Calculated properties

We ran r2SCAN+rVV10 on zirconyl carbonate (ZrO(CO₃)) (Pnma, no. 62) and found that its volume is 13.1 Å³/atom. When MoNbBa₂O₆ (I4₁/amd, no. 141) is calculated with DFT (r2SCAN), the volume is 13.7 Å³/atom.